Computed values

CSe<sub>2</sub> (P4<sub>2</sub>/mnm), at 2 GPa by TASK (remark: doubtful) → conduction-band effective mass 0.92 m₀
Ba<sub>2</sub>O<sub>6</sub>TiW (Fm-3m), on the lattice of Sr2WTiO6 by DFT-HSE06 → computed VBM–CBM gap 0.0 eV
O<sub>9</sub>Sr<sub>3</sub>Ti<sub>2</sub>Zr (P-3m1) by TASK (remark: doubtful) → hole effective mass (harmonic mean over directions) 1.653 m₀
F<sub>4</sub>H<sub>2</sub>K<sub>3</sub>Lu (C2/m) by DFT-HSE06 → mass density 3.169 g/cm^3, average distance from each atom to its closest neighbor 2.293 angstrom, cell length a 11.20 angstrom, cell parameter along the b axis 6.439 angstrom, unit-cell edge length c 6.426 angstrom, cell angle beta (conventional cell) 123.1 °
Ag2SbGaTe4 (Aem2) by DFT-r2SCAN → volume per atom 34 A^3/atom
AsLi<sub>2</sub>S<sub>4</sub>Tl (I-42m), +0.5% biaxial strain in the (100) plane by DFT-r2SCAN → optical absorption threshold at 10 per micron 3.184 eV, reflectance at 589 nm 21.42 %, refractive index at 589 nm 2.720, optical constant k at λ = 589 nm 0.086, refractive index at 193 nm 2.272, optical constant k at λ = 193 nm 1.929
BaBiO<sub>6</sub>Pt (P-31m) by SevenNet-l3i5 (machine-learned potential) → volume per atom 17 A^3/atom
fcc Ar (Fm-3m), at 4 GPa by HSE06+D3 → computed smallest valence-to-conduction band gap at the same k-point 10.87 eV, hole effective mass (harmonic mean over directions) 1.629 m₀; vs experimental value: Ar (solid, Fm-3m) at ambient pressure: band gap 14.16 eV (4.2 K, exciton absorption series limit)
CsSbTe<sub>2</sub> (R3m), +1.2% shear strain between [0001] and [11-20] by DFT-PBEsol → conduction-band effective mass 0.14 m₀
AlPt (R-3m) by DFT-r2SCAN → Θ<sub>D</sub> (elastic) 305.5 K
AsKNaRb (P6<sub>3</sub>mc) by SevenNet-l3i5 (machine-learned potential) → G<sub>VRH</sub> 7.80 GPa, E<sub>Hill</sub> 19.76 GPa, C<sub>11</sub> 27.43 GPa, C<sub>12</sub> 12.09 GPa, C<sub>13</sub> 8.79 GPa, C<sub>33</sub> 17.26 GPa
MgMo<sub>2</sub>O<sub>8</sub>Zn (P2), +1.5% shear strain between [010] and [001] by DFT-r2SCAN (remark: doubtful) → hole effective mass (harmonic mean over directions) 2.389 m₀